DFT results

clean m-HfO$_2$(001), surface Hf atom (bonded to 5 O, and to N of the adsorbate; 0.9 Å below the adsorbate-free surface's top heavy atom) beside intact adsorbed N2O, adsorbate coverage of 0.95 per nm² | PBEsol ΔSCF on r2SCAN+rVV10 geometries (remark: its lab check passed, but had no case like this; the surface is metastable, as it has a lower form; less sure for a transition metal in a compound) | ΔE$_B$(Hf 4f7/2) relative to the substrate line 0.31 eV